Computed values

hydroxylated monoclinic ZrO2(-111), with 4.5 bridging OH per nm², surface Zr atom (bonded to 6 O, and to O of the adsorbate; 1.5 Å below the adsorbate-free surface's top heavy atom) beside intact adsorbed EtCOOH, coverage 0.75 per nm² by HSE06 ΔSCF on r2SCAN+rVV10 geometries (remark: its lab check passed, but had no case like this; at best metastable, as a reacted form is lower; a bond of the surface opens; less sure for a transition metal in a compound) -> Zr 3d5/2 chemical shift referenced to the substrate's own Zr 3d5/2 line 0.11 eV